DFT results

Sr<sub>2</sub>MgS<sub>2</sub>Br<sub>2</sub> in I4/mmm
functional: r²SCAN
volume per atom: 27.1 Å³ per atom